compound & space group & theory & formation energy [eV per atom] \\
\hline
TaTiN$_2$ & P31m & vdW-DF-cx & -1.5 \\